{"compound": "AgAu₃Cu₂", "space_group": "P4/mmm", "method": "DFT (PBEsol)", "remark": "without LO-TO splitting", "top zone-centre optical mode [cm⁻¹]": 202}
{"compound": "NiPd₂Sc₄Zn", "space_group": "R3̄m", "method": "DFT (PBEsol)", "remark": "without LO-TO splitting", "top zone-centre optical mode [cm⁻¹]": 245}
{"compound": "NSnY₂", "space_group": "P6₃/mmc", "method": "PET-OMat-S (machine-learned potential)", "remark": "without LO-TO splitting", "top zone-centre optical mode [cm⁻¹]": 410}
{"compound": "WRh2", "space_group": "I41/amd", "method": "DFT (PBEsol)", "remark": "without LO-TO splitting", "top zone-centre optical mode [cm⁻¹]": 244}
{"compound": "Cr₆Ti₇", "space_group": "R3̄m", "method": "DFT (PBEsol)", "remark": "without LO-TO splitting", "top zone-centre optical mode [cm⁻¹]": 363}
{"compound": "CoMn₈", "space_group": "I4/mmm", "method": "DFT (PBEsol)", "remark": "not the ground state; doubtful; without LO-TO splitting", "top zone-centre optical mode [cm⁻¹]": 277}
{"compound": "Ge₂Mo₃SiTi₃", "space_group": "P6̄2m", "method": "SevenNet-l3i5 (machine-learned potential)", "remark": "without LO-TO splitting", "top zone-centre optical mode [cm⁻¹]": 382}
{"compound": "AgZnPS4", "space_group": "I-4", "method": "DFT (PBEsol)", "remark": "without LO-TO splitting", "top zone-centre optical mode [cm⁻¹]": 526}